wurtz-stannite Li2CdSnS4; r2SCAN+rVV10; density 3.45 g/cm^3; E_hull (compound itself excluded from the hull) -11 meV atom⁻¹; cohesive energy of the solid 3.55 eV per atom